Simulation summary

Q: What does DD-RSH-CAM give for cerium substituting for titanium (Ce(Ti)) in anatase TiO₂ (remark: this charge state isn't settled)?
A: The shortest Ce–O bond length, q = +4 is 2.06 Å and the Ce displacement from the ideal lattice site, charge state +4 is 0.19 Å.

Task: estimate the r²SCAN result for cerium substituting for titanium (Ce(Ti)) in rhombohedral BaTiO₃ (remark: this charge state isn't settled).
Answer: shortest Ce–O bond length, q = +1 2.16 Å and Ce displacement from the ideal lattice site, charge state +1 0.15 Å

Q: What does r²SCAN give for Ce on Si's site in ZrSiO4 [I41/amd]?
A: The shortest Ce–O bond length, q = +2 is 2.00 Å, the Ce displacement from the ideal lattice site, charge state +2 is 0.64 Å, the shortest Ce–O bond length, q = +1 is 1.92 Å, the Ce displacement from the ideal lattice site, charge state +1 is 0.67 Å, the shortest Ce–O bond length, q = 0 is 1.98 Å and the Ce displacement from the ideal lattice site, charge state 0 is 0.73 Å.